r2SCAN+rVV10 gives monoclinic NbK2Cl4F2 (C2/m, no. 12) a volume per atom of 23.3 Å³/atom.

DFT (r2SCAN) gives monoclinic intermetallic VMo2 (C2/m, no. 12) a volume per atom of 14.8 Å³/atom.

DFT (r2SCAN) gives trigonal Ba3Gd2IrO9 (barium gadolinium iridium oxide) (P-3m1, no. 164) a volume per atom of 15.8 Å³/atom.

DFT (r2SCAN) gives Pa6UN12 (R-3) a volume per atom of 14.5 Å³/atom.

r2SCAN+U predicts that monoclinic ZnNiPuO6 (zinc nickel plutonium oxide) (C2/c, no. 15) has a volume per atom of 11.2 Å³/atom.

r2SCAN+rVV10 predicts that tetragonal intermetallic La4SnBi2 (I-42d, no. 122) has a volume per atom of 34.0 Å³/atom.

DFT (r2SCAN) predicts that monoclinic intermetallic CaCuGa (C2/m, no. 12) has a volume per atom of 19.5 Å³/atom.

r2SCAN+rVV10 gives monoclinic V2RbPS10 (Pc, no. 7) a volume per atom of 22.4 Å³/atom.

DFT (r2SCAN) predicts that cubic intermetallic YNiCuSn (F-43m, no. 216) has a volume per atom of 17.2 Å³/atom.

DFT (r2SCAN) predicts that orthorhombic In2ZnPt2NiZr3 (Amm2, no. 38) has a volume per atom of 18.1 Å³/atom.

DFT (r2SCAN) gives orthorhombic intermetallic YNi2Zn10 (Cmcm, no. 63) a volume per atom of 14.4 Å³/atom.

r2SCAN+rVV10 gives trigonal RbCuGa2Br8 (rubidium copper gallium bromide) (P-3, no. 147) a volume per atom of 29.2 Å³/atom.